cubic elpasolite Cs2EuF6Na
functional: HSE
calculated E_g^dir: 5.24 eV

Ba4Sb2O9 (space group P63/m)
functional: r²SCAN
calculated E_g^dir: 4.01 eV
calculated band gap with SOC: 3.95 eV